First-principles data

AlGaSe3 (Pmm2, No. 25) (superlattice, 1/1 stacking) was studied in PBEsol (remark: doubtful), where its mean electronic relative permittivity equals 7.252 and its long-wavelength refractive index (mean over directions) equals 2.693.
Within SG4, MgGeSbAs (I2_12_12_1, No. 24) (superlattice, 3/3 stacking) is found to have a formation energy of -0.07 eV/atom.
Within LDA, Li2Au2Ni (Pmmn, No. 59) (superlattice, 2/2 stacking) (remark: doubtful) is found to have a largest spin moment on one atom of 0.005 μB.
Nb3S (Pm-3n, No. 223) was studied in HSE06, where its volume equals 15.8 Å³/atom.
ordered Mg0.75Zn0.25Se0.25S0.25Te0.5 (Pm, No. 6) (superlattice, 2/2 stacking) was studied in PBEsol, where its hole mass (harmonic mean over directions) equals 0.457 m_e.
TiCoSi (Pnma, No. 62) was studied in PBEsol, where its computed band gap equals 0.00 eV.
CrMoCN (P-3m1) was studied in PET-OMat-S (machine-learned potential), where its bulk modulus equals 361 GPa.
Within PBEsol, Zr3SiC (Cmcm, No. 63) is found to have a volume of 16.8 Å³/atom.
Within PBEsol, chalcopyrite MgSiAs2 (I-42d) is found to have a hole mass (harmonic mean over directions) of 0.221 m_e.
Within vdW-DF3-opt1, InGaBiAs (P-4m2, No. 115) (superlattice, 2/2 stacking) is found to have a density of states within about 0.4 eV of the Fermi level of 0.147 states/eV per atom.
SrCaMgH6 (P3m1, No. 156) (superlattice, 1/1 stacking) was studied in rSCAN, where its hole mass (harmonic mean over directions) equals 0.489 m_e.
Within r²SCAN, HfCo4Zn (F-43m) (remark: doubtful) is found to have a net magnetic moment of 0.94 μB/atom.